{"compound": "GaSb with an amorphous Al2Hf2O7 overlayer", "method": "r2SCAN meta-GGA", "remark": "a learned potential made the glass; this method failed its lab check", "insulator mass density ρ [g/cm³]": 6.537, "insulator's high-frequency relative permittivity ε∞": 3.517}